Calculations on Ru4PdAl5 (space group No. 123) with r2SCAN yield a spectral width of the hyperbolic regime of 0.00 eV and a ⟨ε_2^inter⟩ (800–2500 nm) of 20.
Calculations on RuRh3Zn2 (space group No. 123) with r2SCAN yield a spectral width of the hyperbolic regime of 0.00 eV and a ⟨ε_2^inter⟩ (800–2500 nm) of 69.